compound	system	method	remark	bonded Ru–O distance [Å]	length of the shortest ruthenium–ruthenium bond [Å]	maximum bond distance r_max(Ru–Ru) [Å]	interatomic distance of the Ru-Sn bond (substrate to adsorbate) [Å]
(2×2)-O/Ru(0001) (0.25 ML, hcp hollow)	surface Ru atom (bonded to O and 9 Ru, and to Sn of the adsorbate; 1.1 Å below the adsorbate-free surface's top heavy atom; one of 2 alike) beside reacted Sn(NMe2)4 (split into C6H18N3Sn (on Ru) and C2H6N (on Ru)), θ = 0.99 nm⁻²	r2SCAN+rVV10	other products may be lower	2.04	2.60	2.84	2.70